At the r2SCAN meta-GGA level, cubic perovskite Rh3YB shows a mass per unit volume of 9.32 g/cm^3, a decomposition energy (negative if stable) of -52 meV per atom, a cohesive energy per atom of 6.15 eV per atom and a density of states at the Fermi level of 0.60 per eV per atom.